Computed values

Crystal, Space group, Method, Result
Sr2Al2SiO7, P21, r2SCAN+rVV10, equilibrium crystal shape (ECS) flatness 1.15; fractional area of the dominant set of symmetry-equivalent faces on the Wulff polyhedron 14 %; average surface energy γ_avg of the Wulff particle 1.53 J m⁻²
rhombohedral Ga4HgAs4S, "R3m, #160", r2SCAN+rVV10, equilibrium crystal shape (ECS) flatness 1
rhombohedral InCdSbTe, "R3m, #160", r2SCAN+rVV10, equilibrium crystal shape (ECS) flatness 1; average surface energy γ_avg of the Wulff particle 0.465 J m⁻²
CdIn4P4Se, R3m, r2SCAN+rVV10, equilibrium crystal shape (ECS) flatness 1; average surface energy γ_avg of the Wulff particle 0.77 J m⁻²